Task: estimate the HSE06 ΔSCF on r²SCAN+rVV10 geometries result for a C atom (in a molecule with no bond to the surface; bonded to 3 H and C; C-C 1.52 Å) of intact adsorbed Hf(NEtMe)4 on α-cristobalite SiO2(101) with 4.9 single silanols per nm² (coverage 0.61 per nm²) (remark: its lab check passed, but had no case like this; at best metastable, as a reacted form is lower).
Answer: C 1s core ionization energy (relative to the vacuum level of the surface with no adsorbate, calibrated using one experimental peak) 290.45 eV